compound & system & method & remark & binding energy E$_{b}$ of the carbon 1s level with respect to the vacuum level of the surface without adsorbates (calibrated to one measured line) [eV] \\
\hline
α-cristobalite SiO$_{2}$(101) with 4.9 Q³ silanols/nm² & C atom (in C2H6GaO3; bonded to 3 H and Ga) of the adsorbed product of the step O-GaMe2* + O3 → O-GaMe(OOOMe)* (earlier: GaMe3 binds at O-H and loses Me as CH4), areal coverage of 0.61 per square nanometer & PBEsol ΔSCF on r2SCAN+rVV10 geometries & its lab check passed, but had no case like this; the product may have lower forms & 289.88 \\